{"compound": "SiH₂I₂(ads) → SiH₂I(ads) + I(ads) on NiSi₂(111) (Si termination, Si precoverage 15.6 nm⁻²)", "system": "simulation cell of 1.15 nm² in the surface plane", "method": "RPBE//rev-vdW-DF2", "ETS − E(gas-phase reactant) [eV]": 0.85, "transition-state energy relative to that on the clean surface, both referenced to the gas phase [eV]": 0.18}
{"compound": "the reaction CH3CH2CH3* → CH3CH2CH2* + H* on Ir(100)", "method": "RPBE//rev-vdW-DF2", "ETS − E(gas-phase reactant) [eV]": 0.82}
{"compound": "surface reaction MoO₂Cl₂_ads → MoO₂Cl_ads + Cl_ads on Mo(321) with 7.2 × 10¹⁴ cm⁻² of preadsorbed CO", "system": "simulation cell of 1.11 nm² in the surface plane", "method": "rev-vdW-DF2", "remark": "this method missed its lab check on clean surfaces' barriers; the barrier may be too high, as the path starts above the reactants' lowest state; the surface itself rearranges; the layer rearranges into a higher form than its reference, and a lower one may exist", "ETS − E(gas-phase reactant) [eV]": -3.84}
{"compound": "reaction HI* → H* + I* on Rh(111) precovered with 1.9 (EtCp) per nm²", "system": "simulation cell of 1.57 nm² in the surface plane", "method": "optB88-vdW//rev-vdW-DF2", "remark": "the same calculation in rev-vdW-DF2 missed its lab check on clean surfaces' barriers; any barrier to entering the layer is left out; the saddle is mainly another motion than the bond's breaking", "ETS − E(gas-phase reactant) [eV]": -0.48}
{"compound": "SiCl₄* → SiCl₃* + Cl* on O-precovered, Si-terminated tetragonal WSi₂(112) (12.1 O/nm²)", "system": "simulation cell of 1.24 nm² in the surface plane", "method": "r2SCAN+rVV10//rev-vdW-DF2", "remark": "the same calculation in rev-vdW-DF2 missed its lab check on clean surfaces' barriers; the barrier may be too high, as the path starts above the reactants' lowest state; the surface itself rearranges; the layer rearranges into a higher form than its reference, and a lower one may exist; may include a further rebuilding of the surface; the barrier may be too low, as DFT didn't follow the whole path", "ETS − E(gas-phase reactant) [eV]": 1.58}
{"compound": "reaction Si2H6* → 2 SiH3* on Si-terminated CoSi2(111) precovered with 3.4 (EtCp) per nm²", "system": "simulation cell of 1.49 nm² in the surface plane", "method": "RPBE//rev-vdW-DF2", "remark": "the layer has a lower arrangement that the search missed; DFT didn't follow the whole path", "ETS − E(gas-phase reactant) [eV]": 3.42}
{"compound": "reaction Ni(tmeda)Cl2* → NiCl2* + tmeda* on Al/Ni-terminated NiAl(110) precovered with 3.0 CH3CH(CH2)CH3 per nm²", "system": "1.64 nm² cell, tmeda: tetramethylethylenediamine", "method": "optB88-vdW//rev-vdW-DF2", "remark": "the same calculation in rev-vdW-DF2 missed its lab check on clean surfaces' barriers; the path may rise further; any barrier to entering the layer is left out; only an estimate, as no saddle converged", "ETS − E(gas-phase reactant) [eV]": -0.93}
{"compound": "the reaction Al(Me-amd)I2* → AlI2* + Me-amd* on Al-terminated Ni2Al3(10-11)", "system": "Me-amd: N,N'-dimethylacetamidinate", "method": "optB88-vdW//rev-vdW-DF2", "remark": "the same calculation in rev-vdW-DF2 missed its lab check; only an estimate, as no saddle converged", "ETS − E(gas-phase reactant) [eV]": -1.67}
{"compound": "Al(CH₃)₂Cl(ads) → Al(CH₃)₂(ads) + Cl(ads) on Al₃Ta(110) (Al termination, F precoverage 15.1 nm⁻²)", "system": "simulation cell of 1.4 nm² in the surface plane", "method": "rev-vdW-DF2", "remark": "this method missed its lab check on clean surfaces' barriers; the layer has a lower arrangement that the search missed; the surface itself rearranges; counts from the reactant's rearranged layer; the search may have missed a lower arrangement of the layer; may include a further rebuilding of the surface; any barrier to entering the layer is left out", "ETS − E(gas-phase reactant) [eV]": -1.77}
{"compound": "reaction Ti(N(CH3)2)2Cl2* → Ti(N(CH3)2)Cl2* + N(CH3)2* on Al-terminated Al3Ti(110) precovered with 17.1 H per nm²", "system": "simulation cell of 1.4 nm² in the surface plane", "method": "RPBE//rev-vdW-DF2", "remark": "the layer rearranges into a higher form than its reference, and a lower one may exist; the search may have missed a lower arrangement of the layer", "ETS − E(gas-phase reactant) [eV]": 1.02, "transition-state energy relative to that on the clean surface, both referenced to the gas phase [eV]": 0.66}
{"compound": "the reaction H2O* → OH* + H* on Ru(10-15) precovered with 1.8 (EtCp) per nm²", "system": "1.69 nm² cell", "method": "rev-vdW-DF2", "remark": "this method missed its lab check on clean surfaces' barriers; any barrier to entering the layer is left out", "ETS − E(gas-phase reactant) [eV]": -0.10}
{"compound": "the reaction SiH3CH3* → SiH2CH3* + H* on Si-terminated C54-TiSi2(111) precovered with 10.3 Cl per nm²", "system": "1.36 nm² cell", "method": "RPBE//rev-vdW-DF2", "remark": "the layer has a lower arrangement that the search missed; the barrier may be too high, as the path starts above the reactants' lowest state; the surface itself rearranges; counts from the reactant's rearranged layer; the top may be too high, as its layer is in a higher form than the reactant's; may include a further rebuilding of the surface", "ETS − E(gas-phase reactant) [eV]": 2.42}
{"compound": "SiHCl₃(ads) → SiHCl₂(ads) + Cl(ads) on Si-terminated Mo₃Si(110), PF₃-precovered at 3.7 nm⁻²", "system": "simulation cell of 1.35 nm² in the surface plane", "method": "optB88-vdW//rev-vdW-DF2", "remark": "the same calculation in rev-vdW-DF2 missed its lab check on clean surfaces' barriers; a lower path, on which other bonds change too, may exist; any barrier to entering the layer is left out", "ETS − E(gas-phase reactant) [eV]": -0.01}
{"compound": "reaction CoCp(CO)2* → CoCp(CO)* + CO* on Co/Si-terminated CoSi(100) precovered with 6.4 Cl per nm²", "system": "simulation cell of 1.56 nm² in the surface plane", "method": "optB88-vdW//rev-vdW-DF2", "remark": "the same calculation in rev-vdW-DF2 missed its lab check on clean surfaces' barriers; the barrier may be too high, as the path starts above the reactants' lowest state; any barrier to entering the layer is left out", "ETS − E(gas-phase reactant) [eV]": -0.38}
{"compound": "SiF₂I₂(ads) → SiF₂I(ads) + I(ads) on NiSi(010) (Ni/Si termination, b < a < c)", "method": "RPBE//rev-vdW-DF2", "ETS − E(gas-phase reactant) [eV]": 0.57}
{"compound": "fragmentation of adsorbed MoO₂Br₂ into adsorbed MoO₂Br and one bromine adatom on the Si-terminated (112) face of tetragonal MoSi₂ with silicon predeposited at an areal density of 16.9 atoms/nm²", "system": "simulation cell of 1.24 nm² in the surface plane", "method": "RPBE//rev-vdW-DF2", "remark": "the layer has a lower arrangement that the search missed; the surface itself rearranges; counts from the reactant's rearranged layer; the top may be too high, as its layer is in a higher form than the reactant's; the top lies below the separated reactants or products", "ETS − E(gas-phase reactant) [eV]": -1.13, "transition-state energy relative to that on the clean surface, both referenced to the gas phase [eV]": 0.19}
{"compound": "the reaction AlCl3* → AlCl2* + Cl* on Al-terminated γ-TiAl(110) precovered with 6.6 I per nm²", "system": "1.37 nm² cell", "method": "rev-vdW-DF2", "remark": "this method missed its lab check on clean surfaces' barriers; the barrier may be far too high, as the path may not begin at the reactant's lowest pose; the surface itself rearranges; may include a further rebuilding of the surface; any barrier to entering the layer is left out", "ETS − E(gas-phase reactant) [eV]": 0.07}
{"compound": "Al(CH₃)₂Cl* → Al(CH₃)Cl* + CH₃* on Al/Ir-terminated IrAl(110) with 15.6 Ir/nm² preadsorbed", "system": "simulation cell of 1.02 nm² in the surface plane", "method": "optB88-vdW//rev-vdW-DF2", "remark": "the same calculation in rev-vdW-DF2 missed its lab check on clean surfaces' barriers; further bonds break past the saddle", "ETS − E(gas-phase reactant) [eV]": -2.31}
{"compound": "reaction SiH3CH3* → CH3* + SiH3* on Ru/Si-terminated CsCl-type RuSi(110) precovered with 13.4 O per nm²", "system": "simulation cell of 0.97 nm² in the surface plane", "method": "r2SCAN+rVV10//rev-vdW-DF2", "remark": "the same calculation in rev-vdW-DF2 missed its lab check on clean surfaces' barriers; the layer has a lower arrangement that the search missed; the surface itself rearranges; counts from the reactant's rearranged layer; the top may be too high, as its layer is in a higher form than the reactant's; may include a further rebuilding of the surface", "ETS − E(gas-phase reactant) [eV]": 3.57}
{"compound": "Ni(CH₂CHCH₂)₂* → Ni(CH₂CHCH₂)(CH₂CHCH)* + H* step on Ni-terminated δ-Ni₂Si(100), indexed with b < a < c, at an I precoverage of 4.8 nm⁻²", "system": "simulation cell of 1.05 nm² in the surface plane", "method": "optB88-vdW//rev-vdW-DF2", "remark": "the same calculation in rev-vdW-DF2 missed its lab check on clean surfaces' barriers", "ETS − E(gas-phase reactant) [eV]": -0.12}
{"compound": "the reaction SiH3Cl* → SiH2Cl* + H* on Si-terminated IrSi(011) (axes b < a < c) precovered with 10.2 F per nm²", "system": "1.57 nm² cell", "method": "optB88-vdW//rev-vdW-DF2", "remark": "the same calculation in rev-vdW-DF2 missed its lab check on clean surfaces' barriers; the layer has a lower arrangement that the search missed; the saddle has no imaginary mode on a rigid slab; the surface itself rearranges; counts from the reactant's rearranged layer; the top may be too high, as its layer is in a higher form than the reactant's; the search may have missed a lower arrangement of the layer; may include a further rebuilding of the surface; any barrier to entering the layer is left out; DFT didn't follow the whole path", "ETS − E(gas-phase reactant) [eV]": -0.16}
{"compound": "the reaction SiHCl3* → SiHCl2* + Cl* on Si-terminated MnP-type RhSi(011) (axes b < a < c) precovered with 10.1 F per nm²", "system": "1.58 nm² cell", "method": "rev-vdW-DF2", "remark": "this method missed its lab check on clean surfaces' barriers; the layer has a lower arrangement that the search missed; the surface itself rearranges; counts from the reactant's rearranged layer; the top may be too high, as its layer is in a higher form than the reactant's; may include a further rebuilding of the surface", "ETS − E(gas-phase reactant) [eV]": 1.44}
{"compound": "reaction SiH3CH3* → SiH2CH3* + H* on Si-terminated PtSi(011) (axes b < a < c) precovered with 4.4 PF3 per nm²", "system": "simulation cell of 1.58 nm² in the surface plane", "method": "r2SCAN+rVV10//rev-vdW-DF2", "remark": "the same calculation in rev-vdW-DF2 missed its lab check on clean surfaces' barriers; the layer has a lower arrangement that the search missed; counts from the reactant's rearranged layer; the search may have missed a lower arrangement of the layer; any barrier to entering the layer is left out", "ETS − E(gas-phase reactant) [eV]": 0.13}